First-principles data

r²SCAN predicts that PbIn2O4 (space group C2/m, #12) has a volume of 16 Å³ per atom. MS1 predicts that TaNb3Rh12 (space group Im-3m, #229) has a volume of 14 Å³ per atom.